Crystal & Symmetry & Case & experiment & Method & E$_{vac}$ − E$_{F}$ [eV] \\
\hline
TcNi$_{2}$B$_{2}$(001) & Pmmn & spin-paired calculation & - & r2SCAN & 4.39 \\
Mn$_{3}$Ga$_{2}$(105) & I4/mmm & - & - & r2SCAN & 4.47 \\
Fe$_{5}$Co$_{2}$(10$\bar{1}$4) & R$\bar{3}$m & - & - & r2SCAN & 4.12 \\
NiTi$_{6}$N$_{7}$(12$\bar{3}$2) & R$\bar{3}$ & - & - & r2SCAN & 3.23 \\
Zr4Ru & I4/m & (210) surface & - & r2SCAN & 4.02 \\
Ni4GeAs & Pnma & (110) surface, no spin & - & r2SCAN & 4.82 \\
PtTe & R-3m & (0001) surface & - & r2SCAN & 4.73 \\
YFe$_{3}$Si$_{2}$(21$\bar{3}$1) & P6/mmm & - & - & r2SCAN & 3.82 \\
La$_{2}$CuIn(110) & Fm$\bar{3}$m & - & - & PBEsol & 3.08 \\
ScNi$_{3}$H(10$\bar{1}$0) & P6$_{3}$/mmc & spin-paired calculation & - & r2SCAN & 4.69 \\
Au$_{3}$AsSe$_{4}$(101) & I$\bar{4}$2m & - & - & r²SCAN+D4 & 5.01 \\
V$_{2}$Fe$_{4}$BeSi(111) & P4/mmm & spin-paired calculation & - & PBEsol & 4.25 \\
Fe$_{7}$Co$_{3}$Al$_{10}$(001) & P2/m & - & - & r2SCAN & 4.32 \\
Pd6CuCd5 & Immm & (001) surface & - & r2SCAN & 4.21 \\
Fe2AsP & P21/m & (101) surface & - & PBEsol & 5.04 \\
Ta$_{4}$CrSi$_{3}$(102) & I4/mcm & - & - & r2SCAN & 4.28 \\
Ti$_{5}$Si(02$\bar{2}$1) & R32 & - & - & r2SCAN & 3.66 \\
Ti4Cr2Ge5 & Ibam & (100) surface & - & r2SCAN & 4.41 \\
CsAuSn2 & Fd-3m & (210) surface & - & r2SCAN & 2.62 \\
Mn$_{2}$NbSb(112) & I4/mmm & - & - & r2SCAN & 4.07 \\
HfFeP(112) & Pnma & spin-paired calculation & - & PBEsol & 4.14 \\
CrH$_{2}$(301) & I4/mmm & - & - & r2SCAN & 4.07 \\
MgGaBi & P3m1 & (11-20) surface & - & r²SCAN+rVV10 & 4.25 \\
Fe2Al9 & P21/c & (102) surface & - & r2SCAN & 4.28 \\
V9InSn2 & Cmcm & (010) surface & - & r2SCAN & 4.70 \\
Sc$_{3}$CoAs$_{2}$(201) & Pnma & spin-paired calculation & - & r2SCAN & 3.57 \\
Ta3W & P4/nmm & (103) surface & - & r2SCAN & 4.51 \\
HfN(10$\bar{1}$0) & P6$_{3}$/mmc & - & HfN (Fm-3m): work function = 3.7 eV & r2SCAN & 3.92 \\
V$_{3}$SnSb$_{2}$(11$\bar{2}$) & P2$_{1}$/m & - & - & r2SCAN & 4.46 \\
Sn4Ge & Imma & (001) surface & - & r2SCAN & 4.28 \\
ordered Ti$_{2}$MnIn$_{0.5}$Al$_{0.5}$(113) & P$\bar{4}$m2 & - & - & r2SCAN & 4.03 \\
Zr4PtSi4 & P21/c & (10-1) surface & - & r2SCAN & 4.07 \\